## CaSc4S6 (space group Cmcm, #63)
r2SCAN results
PDOS(E_F) of calcium 3d orbitals per eV per atom of Ca: 0.066
PDOS(E_F) of scandium 3d orbitals per eV per atom of Sc: 0.86
PDOS(E_F) of sulfur 3p orbitals per eV per atom of S: 0.060

## ZrFe3Ge2 (space group P63/mmc, #194)
r2SCAN results
PDOS(E_F) of zirconium 4d orbitals per eV per atom of Zr: 0.65
PDOS(E_F) of iron 3d orbitals per eV per atom of Fe: 0.72
PDOS(E_F) of germanium 4s orbitals per eV per atom of Ge: 0.024
PDOS(E_F) of germanium 4p orbitals per eV per atom of Ge: 0.21

## Mg8Ni2In (space group C2/m)
r2SCAN results
PDOS(E_F) of nickel 3d orbitals per eV per atom of Ni: 0.42
PDOS(E_F) of indium 5s orbitals per eV per atom of In: 0.055
PDOS(E_F) of indium 5p orbitals per eV per atom of In: 0.55

## Ca3CuIn3Si2 (space group P-62m, #189)
r2SCAN results
PDOS(E_F) of calcium 3d orbitals per eV per atom of Ca: 0.13
PDOS(E_F) of copper 3d orbitals per eV per atom of Cu: 0.073
PDOS(E_F) of indium 5s orbitals per eV per atom of In: 0.079
PDOS(E_F) of indium 5p orbitals per eV per atom of In: 0.16
PDOS(E_F) of silicon 3p orbitals per eV per atom of Si: 0.18